Calculated properties

GGA-PBE predicts that the (010) surface of In4P2AsSb in Cm (8.7 Å film) has a mean distance to the closest neighbouring atom of 2.610 Å, a z_max − z_min of the slab's atomic positions of 7.650 Å and a minimum atomic pair distance r_min of 2.542 Å.